Simulation summary

formula; case; theory; remark; ⁶⁷Zn NQCC (C_Q) [MHz]
a-InGaZnO₄ model prepared by cooling at 3 K/ps; "Zn atom (bonded to 4 O; 3.44 Å from the defect) at an O vacancy holding two H (charge 0; as two H on metals; the missing O was bonded to 2 In and 1 Zn; nearest metals In at 2.0 Å, In at 2.1 Å, Zn at 2.2 Å, Ga at 2.9 Å and Zn at 3.3 Å)"; LAK on r²SCAN geometries; "such values missed their lab check; a learned potential made the glass"; 36.4